{"formula": "In₃AlN₄", "sg": "R-3m, no. 166", "case": "(11-20) face, 6.4-Å-thick slab", "xc": "DFT (PBEsol)", "surface energy σ [J m-2]": 1.6}